Calculations on CHCHCHCHCCH2C_ads on iridium (100) with rev-vdW-DF2 yield a shortest bond from adsorbate C to surface Ir of 1.93 Å, a shortest bond from adsorbate H to surface Ir of 1.75 Å, a longest C-C bond length within the adsorbate of 1.53 Å and a C-H bond length within the adsorbate of 1.26 Å.